| Formula | Case | Method | Remark | Average distance from cobalt to the nitrogen donor in the ligand's ring [angstrom] | Average Co–OH₂ bond length [angstrom] | Number of hydrogen bonds donated to outer-sphere water molecules | Total number of HBs accepted from the outer solvating waters |
|---|---|---|---|---|---|---|---|
| [Co(CHN4)(H2O)5]⁺ dissolved in water | octahedral, quartet, ligand bound by 1 ring N; ligand, in any protonation state: tetrazolate | B3LYP-D4/C-PCM with 12 explicit outer waters | - | 2.128 | 2.152 | 10 | 6 |
| aqueous [Co(C6H4N3)(H2O)5]²⁺ ion | octahedral, quintet, ligand bound by 1 ring N; ligand, in any protonation state: benzotriazole | B3LYP-D4/C-PCM with 12 explicit outer waters | a ligand is largely a radical, so the oxidation state is only formal; a species' energy may be somewhat high, as it was relaxed in another filling of its open shell | 2.118 | 2.149 | 9 | 4 |
| aqueous [Co(C3H4N2)(H2O)5]²⁺ | octahedral, quartet, ligand bound by 1 ring N, protonated at ring N; ligand, in any protonation state: pyrazole | B3LYP-D4/C-PCM with 12 explicit outer waters | - | 2.097 | 2.154 | 11 | 3 |
| [Co(C2H2N3)(H2O)5]⁺ dissolved in water | octahedral, quartet, ligand bound by 1 ring N; ligand, in any protonation state: 1,2,3-triazole | B3LYP-D4/C-PCM with 12 explicit outer waters | - | 2.103 | 2.152 | 9 | 6 |